First-principles data

| crystal | space group | case | theory | result |
|---|---|---|---|---|
| inverse spinel copper(II) gallate(0 0 1) slab | Imma, no. 74 | terminated by half a layer of Ga over 2 O | DFT (r2SCAN) | outward shift δz of outer Ga atoms with respect to mid-slab -0.53 Å |
| trigonal CsFe3(SeO3)2F6(10-12) slab | P-3m1, no. 164 | terminated by F over O | r2SCAN+U | outward shift δz of outer F atoms with respect to mid-slab -0.04 Å |
| BiAlIrO6 | P-31c | (0001) surface, ending in half a plane of Bi over 3 O | DFT (r2SCAN) | outward shift δz of outer Bi atoms with respect to mid-slab -0.37 Å |
| orthorhombic vanadium monoarsenide(1 1 0) slab | Cmcm, no. 63 | terminated by As over 2 V | DFT (r2SCAN) | outward shift δz of outer As atoms with respect to mid-slab -0.01 Å |
| hexagonal Y3Mg3Ir2Pt(10-10) slab | P-62m, no. 189 | terminated by Y over Ir | DFT (r2SCAN) | outward shift δz of outer Y atoms with respect to mid-slab -0.11 Å |
| Pd25Ge9 | P-3 | (0001) surface, ending in half a plane of Pd over 3 Pd | DFT (r2SCAN) | outward shift δz of outer Pd atoms with respect to mid-slab -0.26 Å |
| tetragonal terbium orthothiophosphate(2 1 3) slab | I4_1/acd, no. 142 | terminated by S (out of PS) over 2 S (out of Tb2S2), S, 2 S, 2 Tb (out of Tb2S2), P (out of PS) and P3S3 | DFT (r2SCAN) | outward shift δz of outer S atoms with respect to mid-slab -0.42 Å |
| rhombohedral Ag2PtF6(10-11) slab | R-3, no. 148 | terminated by F over Ag | r2SCAN+rVV10 | outward shift δz of outer F atoms with respect to mid-slab -0.13 Å |
| tetragonal SrRh2B2N(1 1 2) slab | I4/mmm, no. 139 | terminated by B over SrRh2N | DFT (r2SCAN) | outward shift δz of outer B atoms with respect to mid-slab -0.42 Å |
| B2 ScAl(1 1 1) slab | Pm-3m, no. 221 | terminated by half a layer of Al over Sc | DFT (r2SCAN) | outward shift δz of outer Al atoms with respect to mid-slab -0.23 Å |
| monoclinic HfGe2F8(0 0 1) slab | C2/m, no. 12 | terminated by Ge over F | r2SCAN+rVV10 | outward shift δz of outer Ge atoms with respect to mid-slab -0.03 Å |
| orthorhombic Y3VO7(0 1 1) slab | C222_1, no. 20 | terminated by O over O, O and 3 O | DFT (r2SCAN) | outward shift δz of outer O atoms with respect to mid-slab 0.06 Å |